DFT results

Formula  Space group  Functional  Stiffness coefficient c44 [GPa]  Stiffness coefficient c55 [GPa]  Stiffness coefficient c66 [GPa]  Stiffness coefficient c15 [GPa]  Stiffness coefficient c25 [GPa]  Stiffness coefficient c35 [GPa]
Ba₄Ir₃Ag  Pm  r²SCAN  15.4  14.5  17.0  -5.4  -1.5  0.4